Formula, Symmetry, Theory, Volume [Å3/atom]
KRhO2 (potassium rhodium oxide), P63/mmc, DFT-r2SCAN, 13
RhPdBi2 intermetallic, P-3m1, DFT-r2SCAN, 22
L10 AuPd, -, DFT-r2SCAN, 16
Ni12CuSb3, P4/mmm, DFT-r2SCAN, 12
Ni3Si2 (nickel silicide), Pnma, DFT-r2SCAN, 12
Mo2MnFe5B2 (molybdenum manganese iron boride), P4/mbm, DFT-r2SCAN, 11
Tl2AgNp3O12 (thallium silver neptunium oxide), R-3m, DFT-r2SCAN, 17
Hf2Rh3Sn intermetallic, P-3m1, DFT-r2SCAN, 17
GaZr4S8 (gallium zirconium sulfide), F-43m, DFT-r2SCAN, 22
Sr2SnAsP, P21/m, r2SCAN+rVV10, 30
lead nickelate, R3c, r2SCAN+U, 12
Rb2FePu3O12 (rubidium iron plutonium oxide), C2/m, r2SCAN+U, 17